First-principles data

## SrCaCuSi3 (010) (space group Fmmm, no. 69), outermost layer CuSi3, subsurface SrCa
r²SCAN results
E_vac − E_F: 4.97 eV

## Ba4YMn3O12 (01-12) (space group R-3m, no. 166), outermost layer BaO, subsurface Ba
r²SCAN results
surface energy σ: 0.98 J/m^2

## Cu6Zn3Sn3Se4S8 (space group Cm), V on Sn's site, site 2a at 0.67 0 0.84
r2SCAN with HSE06 band edges results
zero-phonon line for hole capture in charge state -1: 0.76 eV
relaxation energy E_rel (hole capture, initial charge -1): 0.10 eV
luminescence peak if a centre of charge -1 captures a hole radiatively: 0.66 eV
spectral width of the emission at T = 300 K (h⁺ capture, initial q = -1): 0.17 eV

## SrCo(CO3)2 (011) (space group P-1, no. 2), outermost layer O, subsurface O and C
r2SCAN+U results
unoccupied surface-state position below the conduction band edge: 0.14 eV
isotropic part of the surface stress tensor (positive for tension): 1.3 N/m